Calculated properties

| Compound | System | Theory | Remark | Result |
|---|---|---|---|---|
| aqueous-phase scission of the germanium–oxygen bond in Ge(OH)3-OGe(OH)3 (a molecular model for GeO2) by HF | 1 further explicit water, etchant at 1 mol/L, associative path | PBE0-D3(BJ)/SMD//B3LYP-D4 | this method missed its lab check | activation free energy at 25 °C (largest rise from the reactants or any earlier minimum) 37.5 kJ mol⁻¹; log10 of the Eyring rate constant per bond (s⁻¹) at 25 °C and 1 M etchant 6.2 |
| the aqueous cleavage of the Y-O bond of YF2(H2O)-OY(OH)2(H2O) (a cluster model of Y2O3) by HF with H3O⁺ | 3 further explicit waters, etchant at 1 mol/L, its parts already together, a path on which the metal first binds the new group | ωB97M-V/SMD//B3LYP-D4 | this method missed its lab check; the metal has fewer neighbors than in many solids, so may react far more easily than its film; the metal may hold too few waters; ωB97M-V's barriers on metals are below measured ones; forms with a further bridge, which can be much lower, were left out | activation free energy at 25 °C (largest rise from the reactants or any earlier minimum) 47.5 kJ mol⁻¹; log10(k_Eyring/s⁻¹) per bond at 25 °C with 1 mol/L pre-associated etchant 4.5 |
| the aqueous cleavage of the Si-N bond of Si(NH2)2(OH)-NHSiH3 (a cluster model of silicon nitride) by HF | 4 further explicit waters, etchant at 1 mol/L, associative path | ωB97M-V/C-PCM//B3LYP-D4 | this method missed its lab check; probably overstates the barrier, as another protonated group would leave first; ωB97M-V's Si-N barriers are far below those from measured etch rates | activation free energy at 25 °C (largest rise from the reactants or any earlier minimum) 58.1 kJ mol⁻¹; log10 of the Eyring rate constant per bond (s⁻¹) at 25 °C and 1 M etchant 2.6 |
| aqueous Si–N bond breaking in Si(NHSiH3)2(NH2)–NHSiH3 (model cluster for silicon nitride) by the HO2⁻ ion without breaking its O–O bond | 3 further explicit waters, etchant at 1 mol/L, associative path | ωB97M-V/C-PCM//B3LYP-D4 | this method missed its lab check; ωB97M-V's Si-N barriers are far below those from measured etch rates | activation free energy at 25 °C (largest rise from the reactants or any earlier minimum) 57.1 kJ mol⁻¹; log10 of the Eyring rate constant per bond (s⁻¹) at 25 °C and 1 M etchant 2.8 |
| Si-Si bond cleavage in SiH(SiH3)2-SiH3 (a cluster model of silicon) by HF in aqueous solution | 4 further explicit waters, etchant at 1 mol/L, associative path | ωB97M-V/SMD//B3LYP-D4 | this method missed its lab check | activation free energy at 25 °C (largest rise from the reactants or any earlier minimum) 119.4 kJ mol⁻¹; log10 of the Eyring rate constant per bond (s⁻¹) at 25 °C and 1 M etchant -8.1; log_10 of the per-bond second-order Eyring rate constant (M⁻¹ s⁻¹) at 25 °C in the dilute limit -8.1 |
| HF2⁻-mediated Si–O bond scission in the SiO2 model cluster SiF3-OSiH3 in water | 6 further explicit waters, etchant at 1 mol/L, an alternative to the lowest path found, associative path | ωB97M-V/C-PCM//B3LYP-D4 | this method missed its lab check; rough, as a constrained structure stands in for a saddle | activation free energy at 25 °C (largest rise from the reactants or any earlier minimum) 40.7 kJ mol⁻¹ |
| aqueous cleavage of the In-O bond of In(OH)2(H2O)-OZn(OH)(H2O)2 (a cluster model of an oxide of In, Ga, Zn or Sn, such as IGZO or ITO) by HF2⁻ | 3 further explicit waters, etchant at 1 mol/L, an alternative to the lowest path found, a path on which the metal first binds the new group | ωB97M-V/C-PCM//B3LYP-D4 | this method missed its lab check; the metal has fewer neighbors than in many solids, so may react far more easily than its film; the metal may hold too few waters; ωB97M-V's barriers on metals are below measured ones; forms with a further bridge, which can be much lower, were left out | activation free energy at 25 °C (largest rise from the reactants or any earlier minimum) 39.7 kJ mol⁻¹ |
| HF2⁻-mediated Si–O bond scission in the SiO2 model cluster SiF3-OSi(OH)3 in water | 4 further explicit waters, etchant at 1 mol/L, associative path | PBE0-D3(BJ)/SMD//B3LYP-D4 | this method missed its lab check | activation free energy at 25 °C (largest rise from the reactants or any earlier minimum) 28.0 kJ mol⁻¹; log10 of the Eyring rate constant per bond (s⁻¹) at 25 °C and 1 M etchant 7.9 |
| HF2⁻-induced Ge-H bond rupture in the Ge(SiH3)3-H cluster of SiGe, with NH4⁺, in water | 3 further explicit waters, etchant at 1 mol/L, its parts already together, direct path with no adduct | r2SCAN-D4/SMD//B3LYP-D4 | this method missed its lab check; ωB97M-V's barriers for Ge and SiGe are far above those from measured etch rates | activation free energy at 25 °C (largest rise from the reactants or any earlier minimum) 125.0 kJ mol⁻¹; log10(k_Eyring/s⁻¹) per bond at 25 °C with 1 mol/L pre-associated etchant -9.1 |
| the aqueous cleavage of the Sc-O bond of Sc(OH)2(H2O)-OSi(OH)3 (a cluster model of a silicate of Sc) by HF | 3 further explicit waters, etchant at 1 mol/L, a path on which the metal first binds the new group | ωB97M-V/C-PCM//B3LYP-D4 | this method missed its lab check; the metal has fewer neighbors than in many solids, so may react far more easily than its film; the metal may hold too few waters; ωB97M-V's barriers on metals are below measured ones; forms with a further bridge, which can be much lower, were left out | activation free energy at 25 °C (largest rise from the reactants or any earlier minimum) 55.0 kJ mol⁻¹; log10 of the Eyring rate constant per bond (s⁻¹) at 25 °C and 1 M etchant 3.2 |
| aqueous cleavage of the Si-O bond of Si(OH)2-O in the ring Si(OH)2O(SiH2O)4 (a cluster model of SiO2) by HF with H3PO4 | 3 further explicit waters, etchant at 1 mol/L, its parts already together, associative path | ωB97M-V/SMD//B3LYP-D4 | this method missed its lab check | activation free energy at 25 °C (largest rise from the reactants or any earlier minimum) 44.4 kJ mol⁻¹; log10(k_Eyring/s⁻¹) per bond at 25 °C with 1 mol/L pre-associated etchant 5.0 |
| the aqueous cleavage of the Zn-O bond of Zn(OH)(H2O)2-OZn(OH)(H2O)2 (a cluster model of an oxide of In, Ga, Zn or Sn, such as IGZO or ITO) by HBr | 3 further explicit waters, etchant at 1 mol/L, its parts already together, an alternative to the lowest path found, a path on which the metal first binds the new group | ωB97M-V/C-PCM//B3LYP-D4 | this method missed its lab check; rough, as a constrained structure stands in for a saddle; the metal has fewer neighbors than in many solids, so may react far more easily than its film; the metal may hold too few waters; ωB97M-V's barriers on metals are below measured ones; forms with a further bridge, which can be much lower, were left out | activation free energy at 25 °C (largest rise from the reactants or any earlier minimum) 55.8 kJ mol⁻¹ |
| aqueous-phase scission of the molybdenum–oxygen bond in MoO2(OH)-OMoO2OH (a molecular model for MoO3) by HF | no further explicit waters, etchant at 1 mol/L, a path on which the metal first binds the new group | ωB97M-V/C-PCM//B3LYP-D4 | this method missed its lab check; the metal has fewer neighbors than in many solids, so may react far more easily than its film; the metal may hold too few waters; ωB97M-V's barriers on metals are below measured ones; forms with a further bridge, which can be much lower, were left out | activation free energy at 25 °C (largest rise from the reactants or any earlier minimum) 48.3 kJ mol⁻¹; log10 of the Eyring rate constant per bond (s⁻¹) at 25 °C and 1 M etchant 4.3 |
| the aqueous cleavage of the Si-Si bond of SiH(OH)-SiH2 in the ring SiH(OH)(SiH2)5 (a cluster model of amorphous silicon) by water | 3 further explicit waters, in pure water, an alternative to the lowest path found, associative path | LC-ωPBE-D3(BJ)/SMD//B3LYP-D4 | this method missed its lab check; the vibrations don't confirm a saddle | activation free energy at 25 °C (largest rise from the reactants or any earlier minimum) 106.5 kJ mol⁻¹ |
| Si–N bond-breaking reaction between NH3 and Si(NH2)3-NH2 (silicon nitride in the cluster approximation) under aqueous conditions | 3 further explicit waters, etchant at 1 mol/L, associative path | PBE0-D3(BJ)/SMD//B3LYP-D4 | this method missed its lab check; ωB97M-V's Si-N barriers are far below those from measured etch rates | activation free energy at 25 °C (largest rise from the reactants or any earlier minimum) 57.6 kJ mol⁻¹; log10 of the Eyring rate constant per bond (s⁻¹) at 25 °C and 1 M etchant 2.7 |
| aqueous-phase scission of the aluminum–nitrogen bond in Al(OH)2(H2O)-NHAl(OH)2(H2O) (a molecular model for AlN) by HCl | 3 further explicit waters, etchant at 1 mol/L, its parts already together, an alternative to the lowest path found, a path on which the metal first binds the new group | r2SCAN-D4/SMD//B3LYP-D4 | this method missed its lab check; the metal has fewer neighbors than in many solids, so may react far more easily than its film; the metal may hold too few waters; ωB97M-V's barriers on metals are below measured ones; forms with a further bridge, which can be much lower, were left out | activation free energy at 25 °C (largest rise from the reactants or any earlier minimum) 60.9 kJ mol⁻¹ |